Calculated properties

Task: estimate the r2SCAN shifted to the HSE06 gap + spin-orbit coupling result for HgTlAt (P4/nmm).
Answer: refractive index at long wavelengths 3.59, electronic permittivity 12.9, refractive index at 589 nm 4.42, birefringence at long wavelengths 0.028, birefringence at 589 nm 0.162 and onset of direct absorption at 1 per μm 1.32 eV

Q: What does r²SCAN give for MgAu2(SO4)4 (Fdd2)?
A: The electrons per atom (filled shells, Au 5d) is 8.9, the band centre from the valence band top (filled shells, Au 5d) is -3.33 eV, the electrons per atom (filled shells, S 3p) is 1.2, the band centre from the valence band top (filled shells, S 3p) is -6.28 eV, the electrons per atom (filled shells, O 2p) is 4.8 and the band centre from the valence band top (filled shells, O 2p) is -3.19 eV.

Q: What does r2SCAN+rVV10 give for tetragonal CsTlS2H2 (I4/m, no. 87)?
A: The field gradient Vzz (H) is 2.05 ×10²¹ V/m², the field gradient's asymmetry (H) is 0.01, the quadrupole coupling size (H) is 0.142 MHz, the highest NQR line (H) is 0.107 MHz, the field gradient Vzz (S) is 16.3 ×10²¹ V/m² and the field gradient's asymmetry (S) is 0.02.

Q: What does r²SCAN give for hexagonal Bi2VSc6 (P-62m, no. 189)?
A: The interband ε2 (3 eV) is 12 and the interband ε2 (5 eV) is 8.9.

Task: estimate the r²SCAN result for tetragonal MnZn2MgS4 (I-42m, no. 121).
Answer: electron density of states mass 0.35 m_e, effective density of conduction states at 300 K 5.2e+18 per cm³, distance to the next conduction band of its spin 0.30 eV, hole mass 1.6 m_e, hole density of states mass 2.6 m_e and effective density of valence states at 300 K 1e+20 per cm³

Q: What does r²SCAN give for orthorhombic Al2RhLa (Cmcm, no. 63)?
A: The elastic constant (C11) is 170 GPa, the elastic constant (C12) is 57.8 GPa, the elastic constant (C13) is 80.3 GPa, the elastic constant (C22) is 84.4 GPa, the elastic constant (C23) is 53.8 GPa and the elastic constant (C33) is 127 GPa.

Q: What does HSE give for NaLaI4 (P2/m)?
A: The calculated band gap is 3.33 eV.

Q: What does r2SCAN+rVV10 give for monoclinic TiUBa2S6 (C2/m, no. 12)?
A: The sizes of spin moments (with spin-orbit coupling, U) is 1.31 μB, the sizes of spin moments (with spin-orbit coupling, Ti) is 0.48 μB and the net spin moment (with spin-orbit coupling) is 1.91 μB per formula unit.

Q: What does r²SCAN give for rhombohedral SrSiF (R-3m, no. 166)?
A: The bulk over shear modulus is 1.54, the longitudinal sound speed is 5.80 km/s, the transverse sound speed is 3.42 km/s, the mean sound speed is 3.79 km/s, the Debye temperature is 411 K and the minimum lattice thermal conductivity is 0.93 W/(m K).

Q: What does r²SCAN give for orthorhombic AuNb2N (Cmcm, no. 63)?
A: The states at the Fermi level is 0.49 per eV per atom.

Task: estimate the r2SCAN+rVV10 result for rhombohedral FeCe3Tl3Se8 (R-3m, no. 166).
Answer: sizes of spin moments (with spin-orbit coupling, Ce) 0.73 μB and sizes of spin moments (with spin-orbit coupling, Fe) 3.84 μB

Q: What does r2SCAN+rVV10 give for monoclinic Tl2Rb2Te2S (C2/m, no. 12)?
A: The absorption of a small sphere in water (400 to 700 nm) is 20 μm²/μm³ and the absorption of a small sphere in water (700 to 1350 nm) is 2.6 μm²/μm³.